| Compound | Space group | Functional | Remark | Result |
|---|---|---|---|---|
| MnFe6Co5 | Cmmm | DFT-r2SCAN | metallic, and in good metals electrons carry most of the heat | Pugh ratio (K/G) 1.79; longitudinal sound velocity vL 6.19 km s⁻¹; transverse elastic wave velocity vt 3.50 km s⁻¹; mean sound velocity vm 3.89 km s⁻¹; ΘD 512 K; theoretical minimum κL 1.4 W m⁻¹ K⁻¹ |
| Sr2PdSi (strontium palladium silicide) | R3m | r2SCAN+rVV10 | - | average Sr Bader charge 0.99 e; average Pd Bader charge -1.24 e; average Si Bader charge -0.73 e |
| Hf2Ti2N3 (hafnium titanium nitride) | C2/m | DFT-r2SCAN | - | wavelength of the dip in reflectivity 630 nm; reflectance at the dip 46 % |
| Cs3TlCe2Te6 (cesium thallium cerium telluride) | C2/m | r2SCAN+rVV10 | - | ΔHf -1.29 eV atom⁻¹ |
| NbV4Sn | F-43m | DFT-r2SCAN | - | interband imaginary permittivity ε″ at 0.5 eV 124; interband imaginary permittivity ε″ at 0.75 eV 62; interband imaginary permittivity ε″ at 1 eV 40; interband imaginary permittivity ε″ at 1.25 eV 42; interband imaginary permittivity ε″ at 1.5 eV 37; interband imaginary permittivity ε″ at 2 eV 24 |
| intermetallic V2Pd9Ga | P4/mmm | DFT-r2SCAN | - | ωp 3.22 eV; root mean square (RMS) electron velocity on the Fermi surface 3.12 ×10⁵ m/s; ρ0λ product 16.6 ×10⁻¹⁶ Ω m²; minimum plasma frequency 1.69 eV; largest principal plasma frequency 3.76 eV; ρ × λ (best axis) 12.5 ×10⁻¹⁶ Ω m² |
| Cs2ZrF6 (cesium zirconium fluoride) | P-3m1 | r2SCAN shifted to the HSE06 gap | - | RI at 589 nm (polarization ⊥ c) 1.52; refractive index nc at 589 nm 1.51 |
| CaAg4P2 (calcium silver phosphide) | R-3m | DFT-r2SCAN | metallic, and in good metals electrons carry most of the heat | Pugh ratio (K/G) 3.29; longitudinal sound velocity vL 3.98 km s⁻¹; transverse elastic wave velocity vt 1.85 km s⁻¹; mean sound velocity vm 2.08 km s⁻¹; ΘD 233 K; theoretical minimum κL 0.60 W m⁻¹ K⁻¹ |
| BiTeO4 | C2/c | DFT-r2SCAN | - | average Bi Bader charge 1.96 e; average Te Bader charge 2.90 e; average O Bader charge -1.21 e |
| SrLaAgTe2S | Cmcm | DFT-HSE06 | - | theoretical electronic band gap 1.54 eV |
| NaInGa2Br8 (sodium indium gallium bromide) | P-3 | r2SCAN+rVV10 | - | 5s-projected electron count per In site in the occupied bands 2.0; centre of gravity of the occupied In 5s states with respect to the top of the valence band -1.77 eV; 5p-projected electron count per In site in the occupied bands 0.6; 4s-projected electron count per Ga site in the occupied bands 0.9; centre of gravity of the occupied Ga 4s states with respect to the top of the valence band -6.95 eV; 4p-projected electron count per Ga site in the occupied bands 1.6 |
| PH2F3 | Cmc21 | r2SCAN+rVV10 | - | volume 10.8 Å3/atom |